We ran scalar-relativistic r²SCAN on a neutral Li atom interacting with a neutral Nb atom in vacuum (lowest electronic state found, the interaction energy over the bare nuclei's repulsion) (remark: not checked against measurements) and found that its screening function (0.8 Å apart) is 0.0307, its screening function (0.9 Å apart) is 0.0223, its screening function (1 Å apart) is 0.0161, its screening function (1.1 Å apart) is 0.0115, its screening function (1.2 Å apart) is 0.00836 and its screening function (1.3 Å apart) is 0.00618.

When a neutral Cl atom interacting with a neutral Ca atom in vacuum (lowest electronic state found, the interaction energy over the bare nuclei's repulsion) is calculated with scalar-relativistic r²SCAN (remark: not checked against measurements), the screening function (1 Å apart) is 0.0171, the screening function (1.1 Å apart) is 0.0125, the screening function (1.2 Å apart) is 0.00943, the screening function (1.3 Å apart) is 0.00709, the screening function (1.4 Å apart) is 0.00498 and the screening function (1.5 Å apart) is 0.00328.

We ran scalar-relativistic r²SCAN on a neutral Lu atom interacting with a neutral Hf atom in vacuum (lowest electronic state found, the interaction energy over the bare nuclei's repulsion) (remark: not checked against measurements; lacks spin-orbit coupling, which matters here) and found that its screening function (1.8 Å apart) is 0.000128, its screening function (2 Å apart) is 3.51e-05, its screening function (2.2 Å apart) is -1.4e-05 and its screening function (2.4 Å apart) is -4.19e-05.

When a neutral Ar atom interacting with a neutral Pb atom in vacuum (lowest electronic state found, the interaction energy over the bare nuclei's repulsion) is calculated with scalar-relativistic r²SCAN (remark: not checked against measurements; lacks spin-orbit coupling, which matters here), the screening function (1.6 Å apart) is 0.00147, the screening function (1.8 Å apart) is 0.000795, the screening function (2 Å apart) is 0.000417, the screening function (2.2 Å apart) is 0.000209, the screening function (2.4 Å apart) is 9.6e-05 and the screening function (2.6 Å apart) is 3.7e-05.

When a neutral He atom interacting with a neutral Fe atom in vacuum (lowest electronic state found, the interaction energy over the bare nuclei's repulsion) is calculated with scalar-relativistic r²SCAN (remark: not checked against measurements), the screening function (0.05 Å apart) is 0.693, the screening function (0.07 Å apart) is 0.613, the screening function (0.1 Å apart) is 0.517, the screening function (0.125 Å apart) is 0.455, the screening function (0.15 Å apart) is 0.404 and the screening function (0.2 Å apart) is 0.320.

We ran scalar-relativistic r²SCAN on a neutral Xe atom interacting with a neutral Bi atom in vacuum (lowest electronic state found, the interaction energy over the bare nuclei's repulsion) (remark: not checked against measurements; lacks spin-orbit coupling, which matters here) and found that its screening function (3.25 Å apart) is 1.92e-05, its screening function (3.5 Å apart) is 8.86e-06, its screening function (3.75 Å apart) is 3.51e-06 and its screening function (4 Å apart) is 8.78e-07.

We ran scalar-relativistic r²SCAN on an isolated pair of neutral Br and Te atoms (lowest electronic state found, the interaction energy over the bare nuclei's repulsion) (remark: not checked against measurements) and found that its screening function (0.7 Å apart) is 0.0243, its screening function (0.8 Å apart) is 0.0169, its screening function (0.9 Å apart) is 0.0118, its screening function (1 Å apart) is 0.00838, its screening function (1.1 Å apart) is 0.00610 and its screening function (1.2 Å apart) is 0.00448.

When a neutral Cu atom interacting with a neutral Cs atom in vacuum (lowest electronic state found, the interaction energy over the bare nuclei's repulsion) is calculated with scalar-relativistic r²SCAN (remark: not checked against measurements), the screening function (1.4 Å apart) is 0.00166, the screening function (1.5 Å apart) is 0.00114, the screening function (1.6 Å apart) is 0.000774, the screening function (1.8 Å apart) is 0.000320, the screening function (2 Å apart) is 8.4e-05 and the screening function (2.2 Å apart) is -4.67e-05.

We ran scalar-relativistic r²SCAN on a neutral P atom interacting with a neutral Te atom in vacuum (lowest electronic state found, the interaction energy over the bare nuclei's repulsion) (remark: not checked against measurements) and found that its screening function (0.25 Å apart) is 0.184, its screening function (0.3 Å apart) is 0.147, its screening function (0.35 Å apart) is 0.118, its screening function (0.4 Å apart) is 0.0950, its screening function (0.45 Å apart) is 0.0774 and its screening function (0.5 Å apart) is 0.0641.

We ran scalar-relativistic r²SCAN on a neutral Ca atom interacting with a neutral Tl atom in vacuum (lowest electronic state found, the interaction energy over the bare nuclei's repulsion) (remark: not checked against measurements) and found that its screening function (0.7 Å apart) is 0.0221, its screening function (0.8 Å apart) is 0.0152 and its screening function (0.9 Å apart) is 0.0108.

When an isolated pair of neutral Be and Sb atoms (lowest electronic state found, the interaction energy over the bare nuclei's repulsion) is calculated with scalar-relativistic r²SCAN (remark: not checked against measurements), the screening function (1.5 Å apart) is 0.00307, the screening function (1.6 Å apart) is 0.00188, the screening function (1.8 Å apart) is 0.000285, the screening function (2 Å apart) is -0.000495 and the screening function (2.2 Å apart) is -0.000870.

We ran scalar-relativistic r²SCAN on a neutral H atom interacting with a neutral Bi atom in vacuum (lowest electronic state found, the interaction energy over the bare nuclei's repulsion) (remark: not checked against measurements; lacks spin-orbit coupling, which matters here) and found that its screening function (0.5 Å apart) is 0.0634, its screening function (0.6 Å apart) is 0.0438, its screening function (0.7 Å apart) is 0.0308, its screening function (0.8 Å apart) is 0.0217, its screening function (0.9 Å apart) is 0.0149 and its screening function (1 Å apart) is 0.00978.

We ran scalar-relativistic r²SCAN on an isolated pair of neutral Br and Tc atoms (lowest electronic state found, the interaction energy over the bare nuclei's repulsion) (remark: not checked against measurements; r2SCAN's free Tc atom has a configuration that isn't the lowest in CCSD(T)) and found that its screening function (1 Å apart) is 0.00834, its screening function (1.1 Å apart) is 0.00585, its screening function (1.2 Å apart) is 0.00406, its screening function (1.3 Å apart) is 0.00279, its screening function (1.4 Å apart) is 0.00190 and its screening function (1.5 Å apart) is 0.00125.

We ran scalar-relativistic r²SCAN on a neutral B atom interacting with a neutral Ta atom in vacuum (lowest electronic state found, the interaction energy over the bare nuclei's repulsion) (remark: not checked against measurements; lacks spin-orbit coupling, which matters here) and found that its screening function (1.3 Å apart) is 0.00170, its screening function (1.4 Å apart) is 0.000790, its screening function (1.5 Å apart) is 8.41e-05, its screening function (1.6 Å apart) is -0.000425 and its screening function (1.8 Å apart) is -0.00103.

When a neutral Br atom interacting with a neutral Re atom in vacuum (lowest electronic state found, the interaction energy over the bare nuclei's repulsion) is calculated with scalar-relativistic r²SCAN (remark: not checked against measurements; lacks spin-orbit coupling, which matters here), the screening function (1.1 Å apart) is 0.00389, the screening function (1.2 Å apart) is 0.00269, the screening function (1.3 Å apart) is 0.00185, the screening function (1.4 Å apart) is 0.00126, the screening function (1.5 Å apart) is 0.000838 and the screening function (1.6 Å apart) is 0.000523.

When a neutral Ar atom interacting with a neutral Se atom in vacuum (lowest electronic state found, the interaction energy over the bare nuclei's repulsion) is calculated with scalar-relativistic r²SCAN (remark: not checked against measurements), the screening function (0.2 Å apart) is 0.256, the screening function (0.25 Å apart) is 0.196, the screening function (0.3 Å apart) is 0.153, the screening function (0.35 Å apart) is 0.122, the screening function (0.4 Å apart) is 0.100 and the screening function (0.45 Å apart) is 0.0830.